DFT results

crystal & case & method & remark & result \\
\hline
reaction Ni(CH3CH(CH3)NCHCHNC(CH3)CH3)(iPr-dad)* → Ni(iPr-dad)* + CH3CH(CH3)NCHCHNC(CH3)CH3* on Ni(111) & iPr-dad: 1,4-diisopropyl-1,4-diazabutadiene & optB88-vdW//rev-vdW-DF2 & this method puts whole depositions too far uphill; close to its periodic image, so may depend on the cell's size & reaction energy (each species adsorbed separately) -0.07 eV \\
CH$_2$CCHNH* → CH$_2$CCHN* + H* step on a θ-CuAl$_2$(101) slab with mixed Al/Cu termination & - & RPBE//rev-vdW-DF2 & not checked against measurements; the surface itself rearranges & reaction energy (each species adsorbed separately) 0.63 eV \\
the reaction TaH3* → TaH2* + H* on N-terminated ε-TaN(10-11) & - & rev-vdW-DF2 & this method puts whole depositions too far uphill & reaction energy (each species adsorbed separately) -0.30 eV \\
Si0.5Ge0.5(100)-(2×1), with one Cl on each dimer atom & etch step (*Si)GeCl3 + *Si-Cl → *Si-*Si + GeCl4(g), where the two that stay were already bonded before the step (GeCl4 leaving, with a neighbour's Cl; once the site has reacted with 2 HCl), at the Ge that starts bonded to Cl at 2.15, Cl at 2.16, Cl at 2.16 and Si at 2.45 Å, whose 2.45 Å bond breaks, 1.22 nm² cell & r2SCAN+rVV10 & not checked against measurements; includes the strain of a crowded layer; may include the relief of strain in an etched pit; one random arrangement of the alloy & reaction energy (to the adsorbed products, before desorption) 1.36 eV \\
alpha-cristobalite SiO$_2$ (101) surface, single silanol coverage 4.9 /nm² & reaction O-GaMe2* + O3 → O-GaMe(OOOMe)* (oxidant's insertion; following O-H* + GaMe3 → O-GaMe2* + CH4; the grafted Ga is bonded to one O and one OH of the surface), 1.63 nm² cell & ωB97M-V//r2SCAN+rVV10 & not checked against measurements & reaction energy (from the separated reactants to the product) -3.16 eV; reaction energy (from the separated reactants to the product, at the best site found) -3.30 eV \\
clean Al0.25Ga0.75N(0001) with N adatoms & reaction 2 N (adatoms) → N2(g) (desorption of a group V dimer) at two adatoms in neighbouring hollows (bare N and bare N), not counting the cost of moving one adatom there from the 2×2 pattern, 1.04 nm² cell & rev-vdW-DF2//r2SCAN+rVV10 & not checked against measurements; one random arrangement of the alloy & reaction energy (to the separated products) -0.06 eV \\
amorphous SiO2 with one OH group to six Si (modelled as Si36O75H6) & reaction Si-OH + HBr → Si-Br + H2O of one molecule with one Si-OH bond, at one 1.61 Å bond picked as typical, with the attacked Si bonded to 4 O, and the leaving O to 1 H and 1 Si at an angle of 125° to the bond & r2SCAN+rVV10 & this method missed its lab check on reaction energies; the glass is a bond-switching model & reaction energy (from the free gas and the empty glass, with the by-product removed to the gas, negative if favourable) 0.48 eV \\
bare β-Si3N4(0001) & reaction ZrCl4 → ZrCl3* + Cl* (dissociative adsorption), 1.50 nm² cell & rev-vdW-DF2//r2SCAN+rVV10 & not checked against measurements; other bonds change too & reaction energy (from the separated reactants to the product) -5.58 eV \\
the reaction Si2H6* → 2 SiH3* on Si-terminated tetragonal WSi2(112) precovered with 16.9 F per nm² & 1.24 nm² cell & RPBE//rev-vdW-DF2 & not checked against measurements; the surface itself rearranges; the layer rearranges into a lower form than its reference; the layer rearranges into a higher form than its reference, and a lower one may exist; the layer has a lower arrangement that the search missed; may include a further rebuilding of the surface & reaction energy (each species adsorbed separately) 1.87 eV \\
reaction CH3* → CH2* + H* on Si-terminated Mo3Si(110) precovered with 7.4 CH3 per nm² & 1.35 nm² cell & rev-vdW-DF2 & not checked against measurements; the layer rearranges into a lower form than its reference; the layer has a lower arrangement that the search missed & reaction energy (each species adsorbed separately) 0.35 eV \\
reaction AlH(Cp)* → AlH* + (Cp)* on Al-terminated NiAl(100) & - & rev-vdW-DF2 & this method puts whole depositions too far uphill; an adsorbate's ring lies on the surface, and has nearly left its metal & reaction energy (each species adsorbed separately) -0.63 eV \\
the reaction Ru(CH3NC(CH3)NCH2)* → Ru* + CH3NC(CH3)NCH2* on Al/Ru-terminated RuAl(110) & - & rev-vdW-DF2 & this method puts whole depositions too far uphill & reaction energy (each species adsorbed separately) 0.12 eV \\
breakdown of CHC(O)CC(CH)O already adsorbed on iridium (100) into CHC(O)CCO* and CH* & - & optB88-vdW//rev-vdW-DF2 & not checked against measurements & reaction energy (each species adsorbed separately) -0.07 eV \\
α-Al$_2$O$_3$(0001), hydroxylated, 15.3 bridging OH groups/nm² & reaction O-AlMe(OiPr)* + OH → O-Al(OH)(OiPr)* + Me (ligand's substitution by a radical; following O-H* + AlMe2(OiPr) → O-AlMe(OiPr)* + CH4; the grafted Al is bonded to one O and one OH of the surface), 1.37 nm² cell & HSE06-D3(BJ)//r2SCAN+rVV10 & not checked against measurements & reaction energy (from the separated reactants to the separated products) -1.93 eV; reaction energy (from the separated reactants to the adsorbed products, before desorption) -2.24 eV; desorption energy of the gaseous product 0.30 eV \\
the reaction cyclo[CCHCH(O)CHCH]* → cyclo[CCHCHCHCH]* + O* on Pt(111) & - & r2SCAN+rVV10//rev-vdW-DF2 & not checked against measurements & reaction energy (each species adsorbed separately) -0.23 eV \\
hydrogen-terminated InN(0001) surface & reaction H* + H* → H2(g) (recombinative desorption) at two neighbouring top atoms (In-H and In-H), H on three top atoms in four, 1.30 nm² cell & HSE06-D3(BJ)//r2SCAN+rVV10 & not checked against measurements; its electronic state is in doubt & reaction energy (to the adsorbed products, before desorption) 0.77 eV; desorption energy of the gaseous product 0.17 eV \\
amorphous InGaZnO4 & reaction Ga-O + HCl → Ga-Cl + H-O of one molecule with one Ga-O bond, at one 1.91 Å bond picked for a low transition state and for a low product, with the attacked Ga bonded to 5 O, and the leaving O to 3 Ga at angles of 125° and 131° to the bond & PBE0-D3(BJ) on r2SCAN+rVV10 geometries & the same calculation in r2SCAN+rVV10 missed its lab check on reaction energies; a learned potential made the glass; other bonds change too; the search is unsure in glasses with a metal; the molecule falls apart with no barrier; includes a lasting rearrangement of the glass & reaction energy (from the free gas and the empty glass, negative if favourable) -0.65 eV \\
reaction Me-amd* → CH3CNCH3* + CH3N* on Sc/Si-terminated ScSi(010) (axes c < a < b) & Me-amd: N,N'-dimethylacetamidinate & RPBE//rev-vdW-DF2 & not checked against measurements & reaction energy (each species adsorbed separately) 0.98 eV \\
amorphous Zn$_2$SiO$_4$ network & reaction Zn-O + HCl → Zn-Cl + H-O of one molecule with one Zn-O bond, at one 3.36 Å bond picked for a low transition state, with the attacked Zn bonded to 3 O, and the leaving O to 1 Si and 2 Zn at angles of 64°, 113° and 139° to the bond & PBE0-D3(BJ) on r2SCAN+rVV10 geometries & the same calculation in r2SCAN+rVV10 missed its lab check on reaction energies; a learned potential made the glass; other bonds change too; the search is unsure in glasses with a metal; the molecule falls apart with no barrier; the attacked bond doesn't fully break; counted from a lower form of the glass & reaction energy (from the free gas and the empty glass, negative if favourable) -2.01 eV \\
Si(001)-(2×1), bare except at the reaction site & reaction SiHCl2* → SiCl2* + H* (decomposition of an adsorbed fragment; the group's H moves to a surface Si atom that is three or more bonds from its site, and its Si atom bonds to a surface Si atom that is two bonds from its site) at the two atoms of one dimer (Si-SiHCl2 and Si-H), 2.36 nm² cell & rev-vdW-DF2//r2SCAN+rVV10 & not checked against measurements; the reference surface relaxed to a lower form & reaction energy -0.77 eV \\
reaction Rh(hfac)(CO)2* + O* → Rh(CO)2* + CF3C(O)2CHC(CF3)O* on Rh(100) & hfac: hexafluoroacetylacetonate & RPBE//rev-vdW-DF2 & this method puts whole depositions too far uphill & reaction energy (each species adsorbed separately) 0.52 eV \\
the reaction Si2Cl6* → SiCl2SiCl3* + Cl* on Si-terminated IrSi(011) (axes b < a < c) precovered with 10.2 P per nm² & 1.57 nm² cell & r2SCAN+rVV10//rev-vdW-DF2 & not checked against measurements; the surface itself rearranges; the layer rearranges into a higher form than its reference, and a lower one may exist; an adsorbed state may be short-lived & reaction energy (each species adsorbed separately) 0.31 eV \\
hydrogenated amorphous silicon carbide (a-SiC:H, 42 at.% H, Si$_{40}$C$_{44}$H$_{60}$ cell) & reaction Si-H + HBr → Si-Br + H2 of one molecule with one Si-H bond, at one 1.49 Å bond picked for a low product, with the attacked Si bonded to 1 H and 3 C, and the leaving H to 1 Si & r2SCAN+rVV10 & this method missed its lab check on reaction energies; the glass is a bond-switching model & reaction energy (from the free gas and the empty glass, with the by-product removed to the gas, negative if favourable) -1.07 eV \\
amorphous Ga$_2$O$_3$ network & reaction Ga-O + HCl → Ga-Cl + H-O of one molecule with one Ga-O bond, mean over 3 typical bonds & PBE0-D3(BJ) on r2SCAN+rVV10 geometries & the same calculation in r2SCAN+rVV10 missed its lab check on reaction energies; a learned potential made the glass; the search is unsure in glasses with a metal; at some sites the attacked bond doesn't fully break; at some sites it includes a lasting rearrangement of the glass & reaction energy (from the free gas and the empty glass, negative if favourable) 0.63 eV \\